First-principles data

Task: estimate the HSE06-D3(BJ)//r²SCAN+rVV10 result for the reaction O-H* + GaCl3 → O-GaCl2* + HCl (first ligand exchange) on a-InGaZnO₄ (6.9 OH/nm²) (1.16 nm² cell) (remark: not checked against measurements; one patch of a glass that a learned potential made).
Answer: final-state energy with the by-product desorbed, referenced to the isolated reactants -0.92 eV, ΔE_rxn (separated reactants → separated products, best site found) -1.01 eV, ΔE (separated reactants → adsorbed products, before desorption) -1.31 eV and energy required to desorb the gaseous product 0.38 eV